First-principles data

Within HSE06 on r²SCAN+rVV10 geometries, monolayer H-MoTe2 on a polar monolayer of α-In2Se3 (2×2 on √3×√3 cells, rotated by 30°, the polar layer strained to fit, the polar layer's dipole towards H-MoTe2, which lies on its fourfold side) (remark: not checked against measurements) is found to have a valence band maximum relative to the vacuum above (at K in the supercell's folded zone) of -5.212 eV, a fraction of the VBM probability density in layer 1 from the bottom of 0.00 %, a fraction of the VBM probability density in layer 2 from the bottom of 100 %, a vacuum-aligned CBM (top-surface vacuum, supercell Γ) of -4.004 eV, a contribution of layer 1 from the bottom to the conduction band minimum of 92 % and a contribution of layer 2 from the bottom to the conduction band minimum of 8 %. single-layer MoSe2 encapsulated by one WSe2 layer on each side in an AbA BaB AbA sequence (bottom-up stacking notation, uppercase anions, strained into a commensurate 1×1 cell) was studied in HSE06 on r²SCAN+rVV10 geometries (remark: not checked against measurements), where its valence band edge Ev at the zone centre relative to the vacuum above the top surface equals -5.399 eV, its fraction of the VBM probability density in layer 1 from the bottom equals 25 %, its fraction of the VBM probability density in layer 2 from the bottom equals 50 %, its fraction of the VBM probability density in layer 3 from the bottom equals 25 %, its CBM at K vs. vacuum (top surface) equals -3.788 eV and its contribution of layer 1 from the bottom to the conduction band minimum equals 0.00 %. Within LDA, monolayer α-In2Se3 (εxx = εyy = -2%, geometry optimized from a polar structure, bottom metal CN = 4, top metal CN = 6) (remark: not checked against measurements; another form is lower than the polar one) is found to have a VBM relative to the vacuum level above of -6.336 eV and a vacuum-aligned CBM (top-side vacuum reference) of -5.557 eV. an antiparallel bilayer of HfS2 on ZrS2 in AbC AcB stacking (sites lettered from the bottom, anions in capitals, strained to a common lattice) was studied in rev-vdW-DF2 with spin-orbit coupling (remark: not checked against measurements), where its valence band edge Ev at the zone centre relative to the vacuum above the top surface equals -6.434 eV, its fraction of the VBM probability density in layer 1 from the bottom equals 67 %, its fraction of the VBM probability density in layer 2 from the bottom equals 33 %, its EC(M) − E_vac,top equals -5.453 eV, its contribution of layer 1 from the bottom to the conduction band minimum equals 99 % and its contribution of layer 2 from the bottom to the conduction band minimum equals 1 %. Within HSE06 on r²SCAN+rVV10 geometries, the NbOI2-type phase of monolayer NbOI2 (at +2% strain along the metal-oxygen chain axis with the other axis held, relaxed from a polar start) (remark: not checked against measurements) is found to have a valence band maximum relative to the vacuum above (at X) of -5.940 eV and a CBM at Y vs. vacuum (top surface) of -3.986 eV. a 5-layer stack of MoS2 in AbA BcB CaC BcB CaC stacking (sites lettered from the bottom, anions in capitals) was studied in rev-vdW-DF2 with spin-orbit coupling (remark: not checked against measurements), where its valence band edge Ev at the zone centre relative to the vacuum above the top surface equals -5.556 eV, its fraction of the VBM probability density in layer 1 from the bottom equals 3 %, its fraction of the VBM probability density in layer 2 from the bottom equals 21 %, its fraction of the VBM probability density in layer 3 from the bottom equals 42 %, its fraction of the VBM probability density in layer 4 from the bottom equals 27 % and its fraction of the VBM probability density in layer 5 from the bottom equals 6 %. Within rev-vdW-DF2 with spin-orbit coupling, a 4-layer stack of H-MoTe2 in AbA CaC BcB CbC stacking (site letters run upward through the stack, cations lowercase and anions uppercase) (remark: not checked against measurements) is found to have a VBM at K relative to the vacuum level above of -4.837 eV, a fraction of the VBM probability density in layer 1 from the bottom of 98 %, a fraction of the VBM probability density in layer 2 from the bottom of 2 %, a fraction of the VBM probability density in layer 3 from the bottom of 0.00 %, a fraction of the VBM probability density in layer 4 from the bottom of 0.00 % and a CB edge position (0.60 of the way from the zone centre to K) vs. top vacuum level of -4.116 eV. Within rev-vdW-DF2 with spin-orbit coupling, AbC AcB-stacked antiparallel bilayer ZrSe2 (+4% equibiaxial strain, bottom-up stacking notation, uppercase anions) (remark: not checked against measurements) is found to have a valence band edge Ev at the zone centre relative to the vacuum above the top surface of -5.846 eV, a fraction of the VBM probability density in layer 1 from the bottom of 67 %, a fraction of the VBM probability density in layer 2 from the bottom of 33 %, an EC(M) − E_vac,top of -5.229 eV, a contribution of layer 1 from the bottom to the conduction band minimum of 16 % and a contribution of layer 2 from the bottom to the conduction band minimum of 84 %.